Relaxed structures from a DFT study of these cases:
- a Si vacancy with added 4 H near the interface of Si4O5N2 on Si(001)
- a Si vacancy near the interface of Si4O5N2 on Si(001)

They can include metastable forms and reference structures, such as a clean host or a free molecule. Learned potentials proposed many of the starting structures, and made any amorphous part.

A periodic cell (H10N22O54Si153, charge +1, net moment 1 μB), relaxed in r2SCAN:
239
Lattice="11.5491 0 0 0 11.5491 0 -0.5436 -0.5228 28.8671" pbc="T T T"
O 10.912 7.308 0.179
O 3.306 11.328 0.312
O 0.393 11.351 0.287
Si 10.3 11.424 0.485
Si 2.201 3.552 0.627
Si 9.299 3.855 0.585
O 5.148 6.024 0.581
Si 4.57 7.535 0.643
Si 4.947 11.253 0.616
Si 5.214 3.285 0.821
Si 9.461 7.454 1.008
Si 2.268 7.592 0.998
Si 1.845 11.352 1.103
Si 9.556 1.791 1.803
O 5.545 8.07 1.837
Si 9.542 9.59 1.949
Si 5.467 5.24 2.028
Si 1.781 5.525 1.991
Si 5.486 1.456 2.126
Si 1.83 1.828 2.211
Si 9.358 5.526 2.236
Si 5.526 9.664 2.276
Si 1.811 9.425 2.363
Si 7.579 1.723 3.251
Si 11.348 1.861 3.396
Si 7.372 5.616 3.415
Si 11.398 5.562 3.407
Si 7.607 9.659 3.377
Si 3.632 5.562 3.481
Si 11.331 9.461 3.498
Si 3.689 1.728 3.609
Si 3.678 9.569 3.725
Si 7.483 3.654 4.716
Si 7.484 7.62 4.693
Si 7.571 -0.061 4.805
Si 11.37 3.708 4.838
Si 11.347 7.501 4.791
Si 11.353 11.453 4.768
Si 3.684 3.691 4.89
Si 3.684 7.513 4.851
Si 3.629 11.453 5.032
Si 9.403 3.707 6.136
Si 9.397 7.534 6.114
Si 1.658 -0.109 6.236
Si 9.465 -0.102 6.176
Si 1.735 3.687 6.214
Si 5.627 3.678 6.189
Si 1.724 7.537 6.166
Si 5.624 7.559 6.164
Si 5.644 11.431 6.202
Si 9.436 1.806 7.544
Si 5.633 5.628 7.528
Si 9.405 5.632 7.516
Si 1.697 9.477 7.513
Si 5.6 9.483 7.527
Si 9.432 9.478 7.485
Si 1.714 1.788 7.59
Si 5.607 1.777 7.566
Si 1.732 5.631 7.555
Si 3.635 9.502 8.848
Si 3.669 1.765 8.9
Si 7.514 1.776 8.912
Si 11.348 1.791 8.924
Si 3.684 5.637 8.893
Si 7.517 5.627 8.922
Si 11.339 5.635 8.899
Si 7.522 9.483 8.879
Si 11.344 9.489 8.876
Si 3.676 3.687 10.246
Si 3.641 7.6 10.229
Si 11.353 7.59 10.243
Si 3.65 -0.159 10.254
Si 7.509 -0.154 10.262
Si 11.353 -0.148 10.268
Si -0.188 3.701 10.266
Si 7.502 3.689 10.263
Si 7.51 7.573 10.253
Si 5.57 -0.153 11.616
Si 9.428 -0.15 11.624
Si 1.742 -0.141 11.635
Si 9.428 3.631 11.59
Si 1.756 3.666 11.609
Si 5.581 3.696 11.631
Si 1.726 7.574 11.624
Si 9.44 7.597 11.598
Si 5.56 7.654 11.586
Si 9.473 5.599 12.809
Si 1.71 5.598 12.93
Si 5.506 5.713 12.866
Si 5.574 1.747 12.99
Si 9.432 1.739 13.022
Si 1.735 1.768 13.033
Si 1.742 9.498 13.017
Si 9.405 9.505 13.01
Si 5.612 9.531 13.059
Si 7.518 5.764 14.02
Si -0.238 5.435 14.241
Si 3.624 5.665 14.316
Si -0.215 9.459 14.335
Si -0.198 1.679 14.405
Si 7.484 1.717 14.368
Si 3.682 1.81 14.389
Si 3.678 9.597 14.418
Si 7.541 9.656 14.487
Si 7.345 3.856 15.279
Si -0.143 7.404 15.437
Si 7.684 7.568 15.53
Si 3.616 3.779 15.719
Si 3.585 7.604 15.665
Si -0.17 -0.251 15.813
Si 3.699 -0.057 15.84
Si 11.231 3.578 15.783
Si 7.623 -0.01 16.056
H 1.132 7.277 16.173
H 4.973 7.721 16.503
Si 9.066 3.862 16.763
Si 5.616 4.381 16.791
Si 9.575 7.082 16.796
H 2.821 7.538 16.922
H 1.746 1.797 17.016
Si 1.71 3.317 17.019
Si 6.132 6.669 16.968
Si 1.754 11.177 17.076
Si 5.577 -0.047 17.301
N 9.32 5.434 17.434
Si 9.696 -0.047 17.477
O 8.307 2.766 17.787
O 5.352 10.084 18.164
O 6.031 3.926 18.34
H 0.154 7.91 18.315
O 1.11 8.114 18.314
N 5.666 1.325 18.433
N 9.875 7.63 18.45
O 10.249 1.121 18.522
O 6.454 6.873 18.525
O 9.495 10.218 18.457
Si 6.909 2.578 18.618
O 1.973 3.728 18.586
Si 9.759 5.981 18.98
Si 1.853 -0.057 19.415
O -0.36 5.432 19.481
O 3.357 8.672 19.477
Si 9.419 8.945 19.454
Si 4.409 9.917 19.507
N 3.578 -0.106 19.594
Si 4.56 1.302 19.808
Si 1.755 8.443 19.759
N 1.056 1.493 19.941
Si 10.872 1.34 20.028
Si 7.22 7.024 19.958
N 7.833 8.641 20.025
O 7.415 2.308 20.117
Si 1.947 3.035 20.07
N 8.553 5.898 20.159
N 1.241 10.061 20.25
N 3.509 2.508 20.587
O 1.382 7.111 20.709
O 7.553 -0.327 20.785
Si 0.492 5.701 20.848
O 10.4 9.058 20.787
O 5.408 9.649 20.753
O 10.574 0.027 20.911
O 10.164 2.534 20.875
H 6.163 6.805 20.942
O 1.37 4.293 21.009
Si 7.006 9.723 21.058
Si 7.07 1.163 21.242
Si -0.119 10.256 21.27
N 5.39 1.134 21.356
Si 9.063 5.63 21.781
H 2.927 0.503 22.096
Si 3.905 1.595 22.093
N 10.79 5.865 22.056
Si 9.289 2.659 22.266
O 8.652 4.142 22.26
O 8.041 1.624 22.445
O 8.113 6.701 22.545
O 7.296 9.259 22.592
O 0.419 10.466 22.784
Si 7.234 7.809 23.326
O 5.649 7.413 23.368
O 10.234 2.406 23.542
O 3.971 2.047 23.653
Si 10.995 6.169 23.747
H 1.255 4.699 23.787
O 10.837 7.754 24.091
H 7.096 4.377 24.341
N 0.887 5.465 24.337
O 3.234 8.097 24.34
Si 0.997 10.938 24.251
O 2.522 -0.05 24.378
O 9.658 5.547 24.451
Si 4.712 7.509 24.69
O 0.1 0.612 24.793
Si 3.594 1.049 24.929
N 7.852 7.753 24.919
Si 10.478 1.699 24.976
N 7.123 4.96 25.166
N 0.89 9.504 25.166
Si 8.4 6.089 25.326
O 4.923 0.275 25.428
O 4.607 6.024 25.372
Si 10.918 8.772 25.362
O 9.8 9.934 25.419
O 9.182 0.937 25.577
Si 2.213 8.519 25.554
N 5.391 8.616 25.819
O 10.898 2.866 25.995
Si 1.37 5.568 25.993
Si 7.07 8.834 26.034
N 7.277 10.555 26.015
O 3.038 1.969 26.133
Si 5.744 5.147 26.164
O 1.822 7.099 26.231
Si 8.9 11.029 26.228
O 2.499 4.491 26.417
Si 5.943 -0.078 26.657
O 10.877 7.94 26.742
O 2.983 9.401 26.654
N 5.115 3.673 26.791
N 8.884 6.159 26.949
Si 3.42 3.297 27.019
N 0.024 5.286 27.034
Si 4.473 9.104 27.172
O 6.504 1.298 27.303
Si -0.395 3.653 27.373
O 6.303 6.039 27.413
Si 10.468 6.532 27.443
O 7.467 8.386 27.55
O 9.229 11.033 27.82
Si 6.102 2.757 27.921
Si 7.633 6.799 27.948
N 5.118 10.539 27.884
O 0.749 2.829 28.153
O 4.384 7.888 28.215
O 7.47 3.447 28.442
O 9.946 3.654 28.415
H 1.205 7.332 28.515
N 3.207 2.984 28.729

A periodic cell (H10N22O54Si153), relaxed in r2SCAN:
239
Lattice="11.5491 0 0 0 11.5491 0 -0.5436 -0.5228 28.8671" pbc="T T T"
O 10.912 7.297 0.174
O 0.39 11.345 0.294
O 3.301 11.321 0.316
Si 10.296 11.413 0.494
Si 2.2 3.548 0.637
Si 9.299 3.844 0.584
O 5.145 6.018 0.587
Si 4.566 7.528 0.648
Si 4.943 11.244 0.622
Si 5.21 3.279 0.826
Si 9.464 7.444 1.008
Si 2.264 7.586 1.004
Si 1.842 11.346 1.111
Si 9.553 1.783 1.808
O 5.542 8.064 1.84
Si 5.465 5.234 2.034
Si 1.779 5.52 2
Si 9.54 9.579 1.956
Si 5.481 1.45 2.131
Si 1.828 1.823 2.219
Si 9.36 5.517 2.237
Si 5.522 9.656 2.284
Si 1.808 9.419 2.37
Si 7.574 1.717 3.258
Si 11.345 1.856 3.403
Si 7.372 5.609 3.418
Si 11.395 5.556 3.416
Si 7.604 9.652 3.384
Si 3.631 5.557 3.489
Si 11.328 9.454 3.506
Si 3.686 1.722 3.618
Si 3.674 9.562 3.732
Si 7.479 3.649 4.723
Si 7.481 7.612 4.701
Si 7.567 -0.068 4.812
Si 11.365 3.702 4.847
Si 11.341 7.495 4.801
Si 11.349 11.447 4.776
Si 3.68 3.686 4.899
Si 3.68 7.507 4.861
Si 3.625 11.446 5.04
Si 9.398 3.704 6.145
Si 9.392 7.53 6.125
Si 1.653 -0.114 6.245
Si 9.46 -0.105 6.184
Si 1.73 3.683 6.224
Si 5.622 3.675 6.198
Si 1.719 7.532 6.176
Si 5.619 7.554 6.173
Si 5.639 11.426 6.211
Si 5.625 5.625 7.54
Si 9.398 5.627 7.528
Si 1.691 9.473 7.524
Si 5.594 9.478 7.538
Si 9.425 9.476 7.496
Si 1.708 1.784 7.6
Si 5.599 1.773 7.572
Si 9.431 1.802 7.553
Si 1.726 5.627 7.567
Si 3.662 1.761 8.911
Si 7.506 1.776 8.918
Si 11.342 1.789 8.934
Si 3.677 5.633 8.907
Si 7.51 5.627 8.934
Si 11.332 5.631 8.912
Si 3.629 9.496 8.861
Si 7.515 9.485 8.891
Si 11.336 9.486 8.888
Si 3.635 7.596 10.244
Si 3.642 -0.162 10.266
Si 7.491 -0.148 10.273
Si 11.347 -0.15 10.28
Si -0.193 3.696 10.28
Si 3.666 3.682 10.259
Si 7.488 3.687 10.271
Si 7.505 7.576 10.265
Si 11.35 7.587 10.255
Si 1.735 -0.153 11.65
Si 5.554 -0.149 11.637
Si 9.413 -0.141 11.626
Si 9.414 3.635 11.595
Si 1.749 3.663 11.63
Si 5.57 3.705 11.645
Si 1.717 7.564 11.64
Si 9.436 7.6 11.611
Si 5.558 7.66 11.599
Si 9.463 5.598 12.82
Si 5.487 5.721 12.879
Si 9.414 1.746 13.028
Si 1.727 1.755 13.047
Si 5.546 1.758 13.007
Si 1.726 5.593 12.957
Si 1.756 9.487 13.034
Si 9.389 9.521 13.013
Si 5.588 9.535 13.079
Si 7.504 5.766 14.024
Si -0.241 5.414 14.243
Si -0.226 9.451 14.32
Si -0.217 1.665 14.409
Si 7.463 1.718 14.375
Si 3.66 1.803 14.427
Si 3.632 5.735 14.354
Si 3.677 9.479 14.462
Si 7.528 9.645 14.492
Si 7.323 3.855 15.281
Si -0.17 7.403 15.42
Si 7.651 7.559 15.543
Si 3.591 3.805 15.716
Si -0.204 -0.265 15.804
Si 3.704 -0.112 15.812
Si 11.244 3.544 15.802
H 1.259 7.39 15.941
Si 3.299 7.576 15.852
Si 7.607 -0.017 16.061
Si 9.059 3.85 16.748
H 4.763 7.616 16.738
Si 5.598 4.409 16.787
Si 9.562 7.083 16.804
H 1.679 1.609 17.035
Si 6.046 6.716 16.969
Si 1.72 0.111 17.054
Si 1.665 4.122 17.054
H 1.529 5.59 17.243
Si 5.559 -0.057 17.306
N 9.309 5.419 17.412
Si 9.678 -0.057 17.486
H 1.858 7.907 17.561
O 8.295 2.754 17.782
O 1.179 8.206 18.209
O 5.347 10.088 18.197
O 6.019 3.924 18.335
N 5.648 1.319 18.439
N 9.782 7.608 18.45
O 10.246 1.101 18.542
O 2.008 3.525 18.541
O 6.445 6.872 18.526
O 9.478 10.212 18.469
Si 6.894 2.578 18.609
Si 9.72 5.972 18.961
Si 1.834 -0.059 19.418
Si 9.409 8.924 19.447
O 11.14 5.384 19.463
Si 4.413 9.918 19.544
N 3.56 -0.116 19.618
O 3.381 8.662 19.551
Si 1.756 8.444 19.697
Si 4.545 1.296 19.811
Si 7.207 7.026 19.947
N 1.032 1.458 20.015
N 7.824 8.642 20.047
Si 10.853 1.313 20.055
O 7.401 2.307 20.113
Si 1.931 2.99 20.063
N 8.528 5.881 20.16
N 1.202 10.04 20.193
N 3.491 2.49 20.608
O 1.341 7.103 20.614
O 7.561 -0.322 20.805
Si 0.466 5.69 20.798
O 10.386 9.03 20.791
O 5.413 9.673 20.794
O 10.546 0 20.94
O 10.141 2.513 20.89
H 6.163 6.81 20.948
O 1.362 4.293 20.955
Si 7.013 9.727 21.076
Si 7.059 1.166 21.24
Si -0.132 10.226 21.25
N 5.382 1.128 21.36
Si 9.054 5.624 21.767
N 10.788 5.856 22.04
H 2.934 0.474 22.118
Si 3.897 1.578 22.097
Si 9.268 2.656 22.275
O 8.648 4.144 22.276
O 8.011 1.636 22.458
O 8.125 6.694 22.562
O 7.305 9.263 22.616
O 0.451 10.427 22.757
Si 7.241 7.805 23.327
O 5.655 7.406 23.375
O 10.212 2.402 23.553
O 3.962 2.035 23.662
Si 10.992 6.161 23.729
H 1.301 4.742 23.752
O 10.827 7.747 24.076
Si 0.998 10.913 24.228
H 7.092 4.377 24.334
N 0.885 5.46 24.33
O 3.234 8.082 24.344
O 2.519 -0.068 24.39
O 9.67 5.539 24.463
Si 4.715 7.5 24.691
O 0.087 0.584 24.757
Si 3.59 1.035 24.932
N 7.851 7.742 24.927
Si 10.479 1.679 24.971
N 7.126 4.947 25.168
N 0.888 9.486 25.159
Si 8.402 6.079 25.323
O 4.921 0.262 25.434
O 4.609 6.013 25.373
Si 10.914 8.756 25.351
O 9.797 9.919 25.426
O 9.187 0.923 25.591
Si 2.21 8.504 25.555
N 5.388 8.606 25.824
O 10.922 2.833 25.996
Si 1.367 5.554 25.985
Si 7.068 8.822 26.038
N 7.275 10.543 26.023
O 3.038 1.952 26.143
Si 5.746 5.135 26.165
O 1.825 7.083 26.236
Si 8.9 11.014 26.236
O 2.495 4.476 26.41
Si 5.941 -0.09 26.662
O 10.877 7.919 26.729
O 2.978 9.387 26.657
N 5.112 3.663 26.793
Si 3.417 3.286 27.02
N 0.021 5.268 27.027
N 8.88 6.145 26.951
Si 4.468 9.094 27.176
O 6.5 1.287 27.31
Si -0.394 3.634 27.369
O 6.301 6.026 27.416
Si 10.465 6.516 27.438
O 7.463 8.373 27.556
O 9.226 11.015 27.828
Si 6.097 2.747 27.927
Si 7.632 6.787 27.95
N 5.112 10.528 27.889
O 0.746 2.821 28.165
O 4.38 7.878 28.218
O 7.464 3.437 28.448
O 9.936 3.634 28.4
H 1.203 7.323 28.519
N 3.204 2.981 28.733

A periodic cell (H10N22O54Si153), relaxed in r2SCAN:
239
Lattice="11.5491 0 0 0 11.5491 0 -0.5436 -0.5228 28.8671" pbc="T T T"
O 10.904 7.304 0.17
O 3.302 11.329 0.321
O 0.391 11.354 0.295
Si 10.296 11.424 0.493
Si 2.195 3.559 0.64
Si 9.293 3.854 0.59
O 5.15 6.027 0.592
Si 4.944 11.253 0.626
Si 4.569 7.536 0.653
Si 5.206 3.29 0.827
Si 9.457 7.454 1.006
Si 2.268 7.593 1.009
Si 1.842 11.355 1.114
Si 9.556 1.792 1.812
O 5.548 8.074 1.841
Si 5.467 5.242 2.04
Si 1.781 5.528 2.007
Si 9.543 9.587 1.957
Si 5.484 1.46 2.132
Si 1.831 1.832 2.222
Si 9.358 5.528 2.241
Si 5.527 9.666 2.288
Si 1.812 9.427 2.373
Si 7.579 1.725 3.263
Si 11.349 1.864 3.407
Si 7.375 5.617 3.428
Si 11.395 5.565 3.42
Si 7.609 9.66 3.389
Si 3.635 5.564 3.495
Si 11.331 9.461 3.508
Si 3.691 1.73 3.621
Si 3.68 9.57 3.736
Si 7.489 3.656 4.733
Si 7.489 7.62 4.708
Si 7.576 -0.059 4.819
Si 11.349 7.503 4.806
Si 11.358 11.453 4.78
Si 3.69 3.693 4.905
Si 11.373 3.71 4.852
Si 3.689 7.516 4.867
Si 3.634 11.454 5.045
Si 9.402 7.538 6.133
Si 1.662 -0.108 6.25
Si 9.472 -0.099 6.191
Si 1.74 3.69 6.23
Si 5.633 3.681 6.207
Si 9.411 3.709 6.156
Si 1.729 7.539 6.181
Si 5.628 7.562 6.181
Si 5.649 11.433 6.218
Si 5.64 5.632 7.547
Si 9.414 5.635 7.537
Si 1.705 9.48 7.53
Si 5.608 9.486 7.546
Si 9.441 9.483 7.505
Si 1.72 1.79 7.606
Si 5.614 1.779 7.583
Si 9.451 1.805 7.564
Si 1.74 5.634 7.573
Si 3.674 1.766 8.918
Si 7.526 1.78 8.926
Si 3.692 5.64 8.914
Si 7.526 5.635 8.943
Si 11.35 5.639 8.922
Si 3.643 9.502 8.869
Si 7.531 9.49 8.899
Si 11.354 9.491 8.898
Si 11.364 1.79 8.951
Si -0.173 -0.152 10.3
Si 3.658 -0.157 10.275
Si 7.517 -0.144 10.283
Si -0.174 3.704 10.29
Si 3.681 3.688 10.264
Si 7.511 3.692 10.276
Si -0.176 7.594 10.269
Si 3.657 7.603 10.254
Si 7.524 7.583 10.276
Si 5.576 -0.141 11.637
Si 9.439 -0.139 11.641
Si 9.434 3.645 11.606
Si 1.768 3.672 11.64
Si 5.591 3.703 11.641
Si 9.458 7.606 11.621
Si 5.579 7.665 11.612
Si 1.765 -0.162 11.679
Si 1.744 7.569 11.655
Si 9.485 5.609 12.835
Si 5.517 5.711 12.876
Si 5.565 1.761 13.012
Si 9.435 1.753 13.035
Si 1.75 5.6 12.972
Si 9.424 9.521 13.03
Si 1.743 1.762 13.055
Si 1.806 9.475 13.075
Si 5.63 9.552 13.083
Si 7.523 5.776 14.036
Si -0.217 5.421 14.257
Si -0.19 9.45 14.341
Si -0.198 1.679 14.421
Si 7.484 1.727 14.377
Si 3.676 1.814 14.429
Si 3.666 5.7 14.351
Si 3.745 9.508 14.499
Si 7.561 9.638 14.505
Si 7.339 3.861 15.283
Si -0.178 7.403 15.443
Si 7.582 7.555 15.576
Si 3.637 3.793 15.742
Si -0.187 -0.255 15.81
Si 3.718 -0.083 15.83
Si -0.281 3.558 15.819
Si 3.89 7.552 15.839
Si 7.622 -0.007 16.059
H 1.072 7.363 16.212
Si 9.072 3.859 16.75
Si 5.643 4.447 16.802
Si 9.514 7.09 16.773
H 2.786 7.553 16.822
Si 5.86 6.799 16.926
Si 1.726 0.115 17.074
H 1.686 1.613 17.063
Si 1.702 4.128 17.061
Si 5.574 -0.028 17.306
H 1.585 5.594 17.255
N 9.306 5.436 17.411
Si 9.686 -0.04 17.482
O 8.315 2.764 17.789
O 5.349 10.11 18.182
H 0.131 7.966 18.27
O 1.078 8.21 18.28
N 5.658 1.344 18.444
O 6.056 3.955 18.353
N 9.856 7.635 18.433
O 10.259 1.113 18.541
O 6.317 6.968 18.499
O 9.484 10.225 18.464
Si 6.911 2.597 18.615
O 2.021 3.529 18.554
Si 9.725 5.988 18.951
Si 1.839 -0.044 19.443
Si 9.397 8.94 19.442
O 11.148 5.416 19.463
O 3.334 8.693 19.469
Si 4.398 9.927 19.511
N 3.568 -0.098 19.615
Si 1.73 8.463 19.732
Si 4.553 1.312 19.814
Si 7.15 7.039 19.886
N 1.036 1.471 20.03
N 7.811 8.643 20.009
Si 10.857 1.329 20.055
O 7.418 2.307 20.116
Si 1.936 3.001 20.076
N 8.506 5.913 20.123
N 1.222 10.071 20.253
N 3.496 2.5 20.621
O 1.351 7.112 20.656
O 7.544 -0.328 20.788
Si 0.463 5.701 20.814
O 10.383 9.048 20.779
O 5.39 9.648 20.762
O 10.532 0.018 20.937
O 10.15 2.533 20.89
H 6.15 6.805 20.928
O 1.355 4.302 20.965
Si 6.992 9.72 21.046
Si 7.066 1.164 21.236
Si -0.145 10.25 21.265
N 5.389 1.138 21.363
Si 9.027 5.64 21.738
N 10.764 5.868 22.032
H 2.949 0.47 22.121
Si 3.904 1.582 22.103
O 8.629 4.154 22.242
Si 9.265 2.67 22.267
O 8.025 1.628 22.451
O 8.1 6.694 22.549
O 7.286 9.258 22.585
O 0.404 10.447 22.783
Si 7.221 7.809 23.313
O 5.635 7.415 23.37
O 10.2 2.431 23.557
O 3.958 2.041 23.667
Si 10.97 6.169 23.722
H 1.264 4.73 23.754
O 10.817 7.755 24.076
Si 0.979 10.931 24.243
H 7.072 4.392 24.328
N 0.866 5.467 24.322
O 3.221 8.098 24.345
O 2.502 -0.054 24.393
O 9.65 5.546 24.455
Si 4.701 7.512 24.691
O 0.077 0.608 24.771
Si 3.579 1.043 24.936
N 7.837 7.754 24.913
Si 10.461 1.699 24.973
N 7.11 4.959 25.164
N 0.876 9.5 25.167
Si 8.387 6.091 25.317
O 4.907 0.265 25.436
O 4.595 6.026 25.375
Si 10.903 8.766 25.35
O 9.786 9.93 25.421
O 9.171 0.935 25.586
Si 2.198 8.516 25.558
N 5.378 8.617 25.822
O 10.899 2.849 26.005
Si 1.353 5.562 25.978
Si 7.059 8.833 26.031
N 7.267 10.554 26.021
O 3.029 1.961 26.147
Si 5.734 5.147 26.164
O 1.81 7.091 26.228
Si 8.891 11.026 26.234
O 2.483 4.483 26.404
Si 5.931 -0.081 26.662
O 10.865 7.93 26.728
O 2.969 9.392 26.663
N 5.103 3.675 26.793
N 8.869 6.157 26.944
Si 3.407 3.298 27.021
N 0.012 5.28 27.026
Si 4.461 9.102 27.178
O 6.488 1.298 27.306
Si -0.403 3.648 27.376
O 6.292 6.036 27.415
Si 10.454 6.525 27.433
O 7.457 8.383 27.547
O 9.225 11.027 27.826
Si 6.09 2.759 27.926
Si 7.624 6.797 27.946
N 5.108 10.536 27.89
O 0.74 2.834 28.168
O 4.378 7.886 28.22
O 7.461 3.442 28.448
O 9.933 3.655 28.412
H 1.204 7.326 28.524
N 3.199 2.994 28.734

A periodic cell (H10N22O54Si153, charge +1, net moment 1 μB), relaxed in r2SCAN:
239
Lattice="11.5491 0 0 0 11.5491 0 -0.5436 -0.5228 28.8671" pbc="T T T"
O 10.917 7.298 0.174
O 0.397 11.347 0.293
O 3.308 11.324 0.314
Si 10.303 11.416 0.49
Si 2.206 3.549 0.635
Si 9.304 3.847 0.584
O 5.15 6.019 0.586
Si 4.572 7.529 0.647
Si 4.95 11.245 0.618
Si 5.217 3.279 0.825
Si 9.468 7.446 1.005
Si 2.27 7.59 1.002
Si 1.849 11.349 1.108
Si 9.558 1.785 1.805
O 5.543 8.065 1.844
Si 5.47 5.235 2.032
Si 1.784 5.522 1.998
Si 9.545 9.582 1.952
Si 5.487 1.45 2.13
Si 1.834 1.825 2.218
Si 9.363 5.521 2.236
Si 5.526 9.659 2.281
Si 1.814 9.422 2.369
Si 7.58 1.72 3.254
Si 11.35 1.859 3.4
Si 7.376 5.614 3.415
Si 11.399 5.561 3.413
Si 7.609 9.656 3.378
Si 3.636 5.56 3.487
Si 11.332 9.459 3.502
Si 3.692 1.725 3.616
Si 3.68 9.568 3.733
Si 7.482 3.653 4.718
Si 7.484 7.617 4.695
Si 7.571 -0.064 4.807
Si 11.368 3.706 4.844
Si 11.345 7.5 4.797
Si 11.353 11.452 4.773
Si 3.685 3.689 4.897
Si 3.685 7.511 4.858
Si 3.63 11.452 5.041
Si 9.398 3.708 6.14
Si 9.394 7.536 6.118
Si 1.656 -0.107 6.242
Si 9.461 -0.101 6.18
Si 1.734 3.688 6.22
Si 5.629 3.679 6.195
Si 1.723 7.538 6.171
Si 5.624 7.56 6.169
Si 5.647 11.432 6.21
Si 9.428 1.806 7.548
Si 5.631 5.63 7.534
Si 9.399 5.634 7.521
Si 1.694 9.479 7.518
Si 5.6 9.483 7.534
Si 9.426 9.481 7.49
Si 1.709 1.79 7.598
Si 5.609 1.78 7.574
Si 1.729 5.632 7.561
Si 3.669 1.768 8.903
Si 7.513 1.783 8.929
Si 11.337 1.795 8.926
Si 3.681 5.638 8.898
Si 7.514 5.634 8.932
Si 11.333 5.638 8.902
Si 3.633 9.504 8.853
Si 7.519 9.491 8.89
Si 11.338 9.492 8.879
Si 3.673 3.689 10.25
Si 3.639 7.602 10.232
Si 11.349 7.593 10.245
Si 3.646 -0.155 10.257
Si 7.496 -0.149 10.281
Si 11.341 -0.144 10.269
Si 7.502 3.703 10.279
Si 11.348 3.704 10.268
Si 7.511 7.582 10.264
Si 1.732 -0.133 11.627
Si 5.552 -0.143 11.638
Si 9.42 -0.135 11.635
Si 1.745 3.652 11.6
Si 5.575 3.705 11.64
Si 9.426 3.657 11.614
Si 1.719 7.569 11.622
Si 9.442 7.609 11.611
Si 5.557 7.668 11.592
Si 9.479 5.628 12.849
Si 1.715 5.581 12.913
Si 5.515 5.728 12.867
Si 1.722 1.762 13.038
Si 5.554 1.763 13.008
Si 9.42 1.758 13.031
Si 1.739 9.505 12.999
Si 9.392 9.519 13.02
Si 5.599 9.532 13.08
Si 7.511 5.784 14.048
Si -0.204 5.423 14.267
Si 3.622 5.656 14.297
Si -0.213 9.467 14.324
Si -0.212 1.677 14.411
Si 7.472 1.728 14.376
Si 3.657 1.805 14.411
Si 3.65 9.561 14.431
Si 7.533 9.657 14.502
Si 7.334 3.863 15.289
Si -0.097 7.423 15.426
Si 3.265 7.569 15.632
Si 7.618 7.58 15.573
Si 3.592 3.782 15.729
Si -0.199 -0.251 15.806
Si 3.698 -0.078 15.829
Si -0.292 3.549 15.818
H 1.473 7.484 15.92
Si 7.618 -0.004 16.061
Si 9.069 3.859 16.756
Si 5.604 4.391 16.792
Si 9.58 7.087 16.803
H 4.548 7.478 16.791
Si 5.989 6.707 17
Si 1.714 0.119 17.07
H 1.667 1.617 17.056
Si 1.677 4.123 17.07
H 1.566 5.6 17.24
Si 5.573 -0.05 17.297
N 9.331 5.436 17.416
Si 9.686 -0.055 17.49
O 8.309 2.768 17.791
H 0.176 7.938 18.24
O 1.131 8.151 18.224
O 5.355 10.078 18.155
O 6.022 3.914 18.339
N 5.663 1.313 18.436
O 10.258 1.099 18.541
O 6.448 6.847 18.537
N 9.897 7.617 18.456
O 9.498 10.198 18.459
Si 6.906 2.573 18.616
O 2.024 3.531 18.554
Si 9.759 5.965 18.971
Si 1.85 -0.065 19.433
O 3.359 8.66 19.435
O 11.18 5.381 19.463
Si 9.425 8.927 19.459
Si 4.414 9.902 19.496
N 3.578 -0.127 19.599
Si 1.754 8.429 19.695
Si 4.562 1.282 19.814
N 1.049 1.452 20.017
Si 7.219 7.005 19.957
N 7.839 8.622 20.022
Si 10.868 1.31 20.057
O 7.413 2.293 20.115
Si 1.952 2.981 20.075
N 8.558 5.882 20.152
N 1.23 10.034 20.212
N 3.511 2.475 20.608
O 1.37 7.089 20.627
O 5.411 9.623 20.741
O 7.558 -0.344 20.777
Si 0.492 5.676 20.819
O 10.406 9.027 20.792
O 10.558 -0.01 20.927
O 10.158 2.51 20.889
O 1.382 4.278 20.97
H 6.175 6.788 20.956
Si 7.008 9.706 21.05
Si 7.074 1.145 21.238
Si -0.112 10.227 21.263
N 5.397 1.105 21.359
Si 9.07 5.617 21.774
N 10.803 5.849 22.042
H 2.952 0.457 22.113
Si 3.915 1.562 22.103
Si 9.281 2.647 22.275
O 8.652 4.133 22.26
O 8.036 1.61 22.448
O 8.129 6.693 22.541
O 7.297 9.246 22.586
O 0.458 10.436 22.765
Si 7.241 7.797 23.321
O 5.657 7.398 23.369
O 10.223 2.404 23.553
O 3.976 2.028 23.66
Si 11.003 6.158 23.736
H 1.263 4.687 23.784
O 10.844 7.743 24.08
Si 1.008 10.918 24.241
H 7.097 4.371 24.335
N 0.894 5.454 24.332
O 3.241 8.083 24.341
O 2.529 -0.066 24.39
O 9.667 5.538 24.445
Si 4.72 7.496 24.69
O 0.098 0.591 24.763
Si 3.6 1.034 24.937
N 7.859 7.742 24.916
Si 10.486 1.682 24.976
N 7.13 4.947 25.164
N 0.896 9.489 25.162
Si 8.407 6.077 25.32
O 4.931 0.262 25.434
O 4.613 6.011 25.373
Si 10.924 8.757 25.355
O 9.805 9.919 25.419
O 9.193 0.923 25.587
Si 2.219 8.505 25.554
N 5.397 8.603 25.819
O 10.923 2.841 25.997
Si 1.375 5.554 25.989
Si 7.077 8.822 26.032
N 7.284 10.543 26.018
O 3.044 1.954 26.142
Si 5.751 5.134 26.164
O 1.829 7.085 26.231
Si 8.908 11.014 26.232
O 2.503 4.476 26.413
Si 5.951 -0.09 26.662
O 10.883 7.922 26.732
O 2.989 9.386 26.655
N 5.12 3.661 26.793
N 8.889 6.145 26.945
Si 3.425 3.286 27.021
N 0.03 5.27 27.031
Si 4.479 9.092 27.173
O 6.51 1.286 27.31
Si -0.388 3.637 27.373
O 6.308 6.026 27.413
Si 10.473 6.517 27.438
O 7.475 8.373 27.548
O 9.235 11.016 27.824
Si 6.106 2.746 27.925
Si 7.639 6.786 27.945
N 5.122 10.527 27.888
O 0.752 2.82 28.165
O 4.392 7.878 28.218
O 7.471 3.439 28.447
O 9.945 3.64 28.406
H 1.206 7.328 28.519
N 3.211 2.98 28.733
